Within ωB97X-D3(BJ), gaseous ZrF4(CO)⁺ (doublet, in loosely held pieces, cation of: carbonyltetrafluorozirconium) (remark: DFT may falsely share the charge between the ion's pieces) is found to have a shortest Zr–F distance of 1.857 Å and a Zr-C internuclear distance of 3.634 Å.